First-principles data

At the SevenNet-l3i5 (machine-learned potential) level, a neutral F vacancy in CdF6GaIn (P312) (27-atom cell, chemical potentials of the pure elements) shows a ΔE_f of 4.45 eV.
According to DFT-PBEsol, a neutral N vacancy (site 1 of 4) in N7Nb3Ti4 (C2/m) (42-atom cell, chemical potentials of the pure elements) has a ΔE_f of 2.09 eV.
At the optPBE-vdW level, a neutral Ru vacancy in CuRu2Zn9 (P4/mmm) (48-atom cell, chemical potentials of the pure elements) (remark: doubtful: it includes the strain energy of another functional's geometry) shows a ΔE_f of 0.37 eV.
At the MACE-MPA-0 (machine-learned potential) level, neutral antisite Ag on the Li sublattice (site 2 of 2) in AgCl6Li2Mn (P1) (30-atom cell, chemical potentials of the pure elements) shows a ΔE_f of 2.74 eV.
According to TM, neutral antisite Ta on the Li sublattice in BaLi3O12Ta4 (Im-3) (40-atom cell, chemical potentials of the pure elements) (remark: doubtful: it includes the strain energy of another functional's geometry) has a ΔE_f of 4.56 eV.
According to DFT-r2SCAN, a neutral Ti vacancy in Al3TiZr2 (P63/mmc) (36-atom cell, chemical potentials of the pure elements) has a ΔE_f of 1.33 eV.
According to rVV10, a neutral Se vacancy (site 5 of 5) in Mo4SSe5Te2 (P1) (24-atom cell, chemical potentials of the pure elements) (remark: doubtful: it relaxed to a cell whose proportions differ from the given one's by over 8%) has a ΔE_f of 2.94 eV.
According to DFT-r2SCAN, a neutral Mo vacancy (site 4 of 4) in CMo4N4Ta (P3m1) (40-atom cell, chemical potentials of the pure elements) has a ΔE_f of 3.16 eV.